First-principles data

| compound | functional | electron barrier from the first layer into the second [eV] | hole barrier from the first layer into the second [eV] | calculated first layer's gap [eV] | calculated second layer's gap [eV] |
|---|---|---|---|---|---|
| In0.5Ga0.5As/In0.1875Al0.8125As0.625Sb0.375 on InP(001) | HSE06+SOC | 0.942 | -0.00747 | 0.652 | 1.59 |
| Si0.03125Ge0.96875/Si on Ge(001) | HSE06+SOC | -0.767 | 0.503 | 0.733 | 0.469 |